r²SCAN+rVV10 predicts that Hf(NEt2)4 adsorbed on Si(100)-(2×1), with one Cl on each dimer atom (associative (non-dissociative) adsorption at 0.42 nm⁻²) (remark: the gap nearly closes, so it's sensitive to the cell and method) has an adsorbate charge state from Bader charge analysis (net charge, electron gain negative) of 0.03 e and an adsorption-induced change in vacuum level, ΔE_vac of -0.03 eV.

harmonic transition-state theory on optB88-vdW//rev-vdW-DF2 gives the reaction CH2CHC* → CHCHC* + H* on Si-terminated PtSi(011) (axes b < a < c) (remark: the same calculation in rev-vdW-DF2 missed its lab check on barriers) a log10 of the forward rate coefficient in s⁻¹ at 200 °C of -1.8, a log10 of the forward rate coefficient in s⁻¹ at 300 °C of 0.8, a log10 of the forward rate coefficient in s⁻¹ at 400 °C of 2.6 and a common logarithm of the rate constant of the back reaction in s⁻¹ per site, at 300 °C and unit coverages of 4.1.

TASK on r²SCAN geometries predicts that heavily gallium-doped 3C-SiC (F-43m, doping concentration 1.5×10²¹ cm⁻³, 3.12% C-site substitution) (periodic dopants in charge state q = 0, undoped lattice parameters from r2SCAN, w/o SOC) (remark: not checked against measurements) has a band velocity relative to the undoped band's (corrected for the array's band folding, valence band, at the level that one hole per dopant would reach) of 0.95, a spectral weight retained by the unfolded valence band at the level one hole per dopant would reach of 63 %, a share of the band on Ga (valence band, at the level that one hole per dopant would reach) of 1.3 % and a share of the band on the replaced atom before doping (valence band, at the level that one hole per dopant would reach) of 2.3 %.

r²SCAN gives Sc-doped m-Hf0.5Zr0.5O2 (P21/c), 6.25 cat% Sc, with 1.56% compensating O vacancies (unstressed, disorder represented by a single Hf15Zr15Sc2O63 quasirandom cell) (remark: not checked against measurements) an energy relative to the polar orthorhombic Pca2_1 phase of -55.2 meV per formula unit.

r²SCAN+rVV10 predicts that Sc-doped polar orthorhombic Hf0.5Zr0.5O2 (Pca2₁) with Sc on 6.25% of cation sites and charge-compensating vacancies on 1.56% of O sites (biaxially strained (-2%) (111) film, single Hf15Zr15Sc2O63 SQS, coherent polarization reversal by exchange of the polar and nonpolar spacer layers) has a VTS per cation of 32.99 Å^3 and a calculated band gap (at the transition state) of 4.25 eV.

rev-vdW-DF2 predicts that acac adlayer/RhAl(110) (Al/Rh termination) (1.77 nm² cell, acac: acetylacetonate) (remark: not checked against measurements) has an E_f/adsorbate (mean) at 0.6 per nm², gas references CH4, H2O and H2 of 4.12 eV, an E_f/adsorbate (mean) at 1.1 per nm², gas references CH4, H2O and H2 of 4.13 eV, an E_f/adsorbate (mean) at 1.7 per nm², gas references CH4, H2O and H2 of 4.16 eV, an E_f/adsorbate (mean) at 2.3 per nm², gas references CH4, H2O and H2 of 4.16 eV, an E_f/adsorbate (mean) at 2.8 per nm², gas references CH4, H2O and H2 of 4.19 eV and an E_f/adsorbate (mean) at 3.4 per nm², gas references CH4, H2O and H2 of 4.32 eV.

r²SCAN on r²SCAN+rVV10 geometries predicts that a surface O atom (bonded to H and 2 Hf; 0.3 Å below the adsorbate-free surface's top heavy atom) beside the adsorbed product of the step O-H* + RuCp2 → O-Ru(C5H5)* + CpH on hydroxylated m-HfO2(-111) slab with 2.3 singly coordinated and 2.3 bridge-bonded OH groups per nm² of surface (θ = 0.76 nm⁻²) (remark: the product may have lower forms) has a Bader charge on O in the ground state of -1.29 e and a Bader atomic charge q(O) in the core-hole final state, hole charge counted of -0.85 e.

PBEsol + dilute-defect thermodynamics gives Ni2Al3 (P-3m1) (0.2 at.% excess Al) (remark: the same calculation in r2SCAN missed its lab check on diffusion in compounds; a lower path may exist) a total effective activation energy Qc for diffusion parallel to the c axis by the Al antisite/vacancy defect pair at 300 °C, sum of formation and migration terms of 2.83 eV, a total effective activation energy Qc for diffusion parallel to the c axis by the Ni antisite/vacancy defect pair at 300 °C, sum of formation and migration terms of 7.37 eV, a total effective activation energy along c for diffusion by vacancy pairs (divacancies) at 300 °C, formation plus migration of 4.44 eV and an apparent activation energy for diffusion parallel to c by the Ni interstitial mechanism at 300 °C, formation and migration energies combined of 5.82 eV.

r²SCAN molecular dynamics gives the recoil ejection of Mo from the surface of clean Mo(110) surface (single trajectory, 8.041 eV recoil of the topmost Mo atom along the outward surface normal, 10 Mo–Mo bonds to the substrate, cell area 0.84 nm², T = 0 K) a restoring force F acting on the recoiling Mo atom at 14.4 fs of 2.75 eV/Å, a restoring force F acting on the recoiling Mo atom at 26.79 fs of 2.40 eV/Å, a restoring force F acting on the recoiling Mo atom at 43.26 fs of 2.31 eV/Å, a restoring force F acting on the recoiling Mo atom at 62.05 fs of 2.06 eV/Å, a restoring force F acting on the recoiling Mo atom at 80.08 fs of 1.90 eV/Å and a restoring force F acting on the recoiling Mo atom at 105.96 fs of 1.46 eV/Å.

HSE06 gives tantalum in an interstitial position in dysprosium oxide (Ia-3) (remark: a lower state may be missing; spin-orbit coupling matters here, and is left out; less sure for a partly filled d or f shell; the host's gap may be too narrow; this method missed its lab check) a (+/2+) CTL above the VBM of 4.21 eV, a (+/2+) CTL below the CBM of 1.26 eV, a (0/+) CTL above the VBM of 4.58 eV, a (0/+) CTL below the CBM of 0.89 eV, a (-/0) CTL above the VBM of 5.09 eV and a (-/0) CTL below the CBM of 0.38 eV.

ωB97M-V/SMD//B3LYP-D4 gives the transition state in the aqueous cleavage of the Ge-H bond of GeH(GeH3)2-H (a cluster model of germanium) by water (3 further explicit waters, in pure water, direct path with no adduct; at this point: Ge-O forms, Ge-H breaks and 4 H transfers) a Ge-H Wiberg bond order (bond to the leaving group) of 0.53, an IAO charge on the central Ge atom of 0.35 e, an IAO atomic charge on the departing H atom of -0.29 e and a Wiberg bond order of the Ge–O bond being formed of 0.36.

ωB97X-D3(BJ) gives gaseous SnOBr⁺ (singlet, rearranged, cation of: bromooxotin) a q_Hirshfeld(Sn) of 0.97 e, a q_Hirshfeld(O) of -0.26 e and a q_Hirshfeld(Br) of 0.29 e.